## Sn2BaTe3 (P-3m1)
r²SCAN+rVV10 results
shear elastic modulus: 23.8 GPa
elastic modulus (E): 59.7 GPa
Poisson's ratio (μ): 0.25
mass density: 5.89 g/cm³
B: 40.4 GPa
elastic anisotropy index Aᵁ: 2.6

## Sb2P4O13 (C2/c)
r²SCAN+rVV10 shifted to the HSE06 gap results
direct absorption edge (α = 1 μm⁻¹): 5.98 eV
calculated absorption threshold measured from the band-gap energy: 0.03 eV
direct absorption edge (α = 10 μm⁻¹): 6.16 eV
linear absorption coefficient (direct transitions, 589 nm): 0.00 per μm
ideal solar conversion efficiency of a 0.5 micron thick PV cell without phonon-assisted absorption: 0.0 %

## Mn2Fe3VP6O24 (R3)
r²SCAN+U results
d_NN(P–O): 1.50 Å
d_NN(V–O): 1.80 Å
d_NN(Fe–O): 1.91 Å
d_NN(Mn–O): 2.19 Å

## Cr3W4V (P4/mmm)
r2SCAN results
E_f: 0.08 eV/atom

## BaMo2O16P4 (P21/c)
r²SCAN+U results
valence-band hole effective mass at an angle of 5° to a: 4.4 m0
hole eff. mass (5° from ab-plane normal): 42 m0

## VSe (P63/mmc)
r2SCAN results
conduction-band effective mass: 1.60 m0

## Nb4ScS8 (P63/mmc)
r2SCAN results
plasma frequency: 1.91 eV
rms Fermi velocity ⟨v_F²⟩^(1/2): 2.64 ×10⁵ m/s
product of resistivity and mean free path: 38.3 ×10⁻¹⁶ Ω m²
plasma frequency along the direction where it is lowest: 0.79 eV
ω_p,max: 2.27 eV
ρ_0λ along the best axis: 27.9 ×10⁻¹⁶ Ω m²

## Ba2PtCu6Ga (R-3m)
r2SCAN results
E_f: -0.20 eV/atom

## In3Ag2Y3 (P-62m)
r2SCAN results
imaginary part of the interband dielectric function at 3 eV: 13
imaginary part of the interband dielectric function at 5 eV: 5.0

## In4ZnIr2 (R-3m)
r2SCAN results
R at λ = 450 nm: 52 %
R at λ = 550 nm: 53 %
R at λ = 633 nm: 58 %
R at λ = 650 nm: 58 %

## C8H10Cl2N6Zn (C2/c)
r²SCAN+rVV10 results
calculated band gap: 2.30 eV

## Ra2InSbO6 (Fm-3m)
r2SCAN results
d_NN(Sb–O): 2.01 Å
d_NN(In–O): 2.19 Å
d_NN(Ra–O): 2.97 Å

## In2Tl3Br5 (C2/m)
r²SCAN+rVV10 results
density of states effective mass for electrons: 0.62 m0
effective conduction band density of states (300 K): 1.2e+19 cm^-3
energy separation to the next conduction band: 1.13 eV
hole effective mass: 0.45 m0
density-of-states mass m_d* for holes: 0.87 m0
effective density of states in the valence band at room temperature: 2.1e+19 cm^-3

## AgPt2Sc4 (R-3m)
r2SCAN results
plasma frequency: 3.27 eV
rms Fermi velocity ⟨v_F²⟩^(1/2): 3.35 ×10⁵ m/s
product of resistivity and mean free path: 16.6 ×10⁻¹⁶ Ω m²
plasma frequency along the direction where it is lowest: 3.22 eV
ω_p,max: 3.29 eV
ρ_0λ along the best axis: 16.2 ×10⁻¹⁶ Ω m²

## Sn9YCa2 (P4/mmm)
r2SCAN results
volume per atom: 26.3 A^3/atom

## Ni2MgY3 (P4/mmm)
r2SCAN results
Y 4d PDOS per atom integrated over occupied states: 2.3
DOS-weighted average of E − E_F over occupied Y 4d states: -1.87 eV
Ni 3d PDOS per atom integrated over occupied states: 8.9
DOS-weighted average of E − E_F over occupied Ni 3d states: -1.82 eV